Cs2LuScS4 (P-3m1) | r2SCAN+rVV10 | electron effective mass mn* (density of states): 1.5 m0 | conduction band effective density of states Nc at 300 K: 4.6e+19 cm^-3 | gap to the next-higher conduction band: 0.42 eV | valence-band hole effective mass: 1.0 m0 | valence-band density-of-states effective mass: 2.4 m0 | NV (300 K): 9.5e+19 cm^-3
CeNiNpS4 (P2_1/m) | r²SCAN | closest Ni–S contact distance: 2.16 angstrom | closest Np–S contact distance: 2.77 angstrom | closest Ce–S contact distance: 2.80 angstrom